DFT results

Q: What does HSE06-D3(BJ)//r²SCAN+rVV10 with a ωB97M-V cluster correction give for the etch step (*O)SiF3 + PF5(g) → *OPF4 + SiF4(g) (PF5 breaking the last Si-O back bond; once the site has reacted with 1 HF) on α-quartz SiO2(0001) with a geminal silanol density of 9.7 nm⁻² (cell area 1.44 nm²) (remark: not checked against measurements; other bonds change too)?
A: The reaction energy (from the separated reactants to the separated products) is -0.22 eV and the reaction energy (from the separated reactants to the adsorbed products, before desorption) is 1.76 eV.

Q: What does RPBE ΔSCF on r²SCAN+rVV10 geometries give for a C atom (bonded to 3 H and N; one of 2 alike) of intact adsorbed 1,3-dimethylimidazol-2-ylidene on Mo(110) surface with a 1/2 ML (2×1) oxygen overlayer in threefold sites (adsorbed at a surface density of 0.89 × 10¹⁴ per cm²) (remark: not checked against measurements)?
A: The core-level C 1s binding-energy shift (relative to C bonded to 3 H and N in gaseous IMe, after adding the adsorbate-free surface's work function) is -0.61 eV.